Simulation summary

Na2PtH4 (I4/mmm), calculated at 300 K
functional: r2SCAN
intragrain lattice thermal conductivity along a for a grain size of 100 nm: 3.0 W/m·K
intragrain lattice thermal conductivity along b for a grain size of 100 nm: 3.0 W/m·K
lattice contribution to the thermal conductivity along c within one grain of size 100 nm: 2.2 W/m·K

SmBi2O4Br (P4/mmm), at 600 K
functional: r2SCAN
intragrain lattice thermal conductivity along a for a grain size of 100 nm: 3.6 W/m·K
intragrain lattice thermal conductivity along b for a grain size of 100 nm: 3.6 W/m·K
lattice contribution to the thermal conductivity along c within one grain of size 100 nm: 0.58 W/m·K

Rb2GeS3 (C2/m), calculated at 300 K
functional: r2SCAN+rVV10
intragrain lattice thermal conductivity along a for a grain size of 100 nm: 0.53 W/m·K
intragrain lattice thermal conductivity along b for a grain size of 100 nm: 0.78 W/m·K
lattice contribution to the thermal conductivity along c within one grain of size 100 nm: 0.47 W/m·K

RuAsO4 (I41md), at 600 K
functional: r2SCAN
intragrain lattice thermal conductivity along a for a grain size of 100 nm: 4.2 W/m·K
intragrain lattice thermal conductivity along b for a grain size of 100 nm: 4.2 W/m·K
lattice contribution to the thermal conductivity along c within one grain of size 100 nm: 6.3 W/m·K